Calculated properties

## bare Ru(0001), reaction HfCp(NMe2)3 → Hf(C5H5)(NMe2)2* + NMe2* (HfCp(NMe2)3 = (cyclopentadienyl)tris(dimethylamido)hafnium) at a full inhibitor layer of 1,3-dimethylimidazol-2-ylidene (bound by IMe → C5H7N2* + ½ H2; 3.8 per nm²), less one molecule per cell,, 1.57 nm² cell
rev-vdW-DF2//r²SCAN+rVV10 results
remark: not checked against measurements; a product has no bond to the surface, and might desorb
reaction energy (from the separated reactants to the adsorbed products): 1.04 eV

## CH₃_ad → CH₂_ad + H_ad on TiSi₂(021) (C49 phase, Si termination, axes b > c > a)
RPBE//rev-vdW-DF2 results
remark: not checked against measurements
reaction energy (each species adsorbed separately): 0.51 eV

## CH₂NC* → CH₂* + CN* on Mo(110)
r²SCAN+rVV10//rev-vdW-DF2 results
remark: not checked against measurements
reaction energy (each species adsorbed separately): -1.35 eV

## stepped silicon (001)-(2×1) surface, nonrebonded SB edge structure, all other surface sites capped by H, reaction SiHCl(g) → SiHCl* (addition to dangling bonds; the Si atom bridges the two sites) at two neighbouring atoms of a step's edge (bare Si and bare Si), 4.73 nm² cell
HSE06-D3(BJ)//r²SCAN+rVV10 results
remark: not checked against measurements
reaction energy (from the separated reactants to the product): -3.75 eV

## the reaction CCHCHC(C)O* → CCHCHCO* + C* on Ir(211)
optB88-vdW//rev-vdW-DF2 results
remark: not checked against measurements
reaction energy (each species adsorbed separately): -0.29 eV

## amorphous Si₃N₄ with 4.3×10¹⁴ cm⁻² NH₂ and 4.3×10¹⁴ cm⁻² NH, reaction MoOF4 → MoOF3* + F* at a full inhibitor layer of acetylacetone (enol) (bound by Hacac + NH2* → C5H7O2* + NH3; 3.4 per nm²), less one molecule per cell,, 1.16 nm² cell
rev-vdW-DF2//r²SCAN+rVV10 results
remark: not checked against measurements; its edge-sharing tetrahedra may be unusually reactive; one patch of a glass that a learned potential made; other bonds change too; the slab has a lower form
reaction energy (from the separated reactants to the adsorbed products): -1.10 eV

## the reaction cyclo[C(CCH3)CCHCHCH]* → cyclo[C(CCH3)CCCHCH]* + H* on Ni/Si-terminated NiSi(111)
r²SCAN+rVV10//rev-vdW-DF2 results
remark: not checked against measurements
reaction energy (each species adsorbed separately): -0.72 eV

## OH-terminated amorphous SiO₂ (4.1 OH/nm²), reaction O-H* + (O)2Hf(C5H5)(NMe2)* → (O)3Hf(C5H5)* + HNMe2 (later ligand exchange; following O-H* + HfCp(NMe2)3 → O-Hf(C5H5)(NMe2)2* + HNMe2 and then O-H* + O-Hf(C5H5)(NMe2)2* → (O)2Hf(C5H5)(NMe2)* + HNMe2; the grafted Hf is bonded to two O of the surface), 1.45 nm² cell
ωB97M-V//r²SCAN+rVV10 results
remark: not checked against measurements; may be largely strain; one patch of a glass that a learned potential made
reaction energy (to the separated products): 0.15 eV
reaction energy (to the adsorbed products, before desorption): -1.22 eV
desorption energy of the gaseous product: 1.37 eV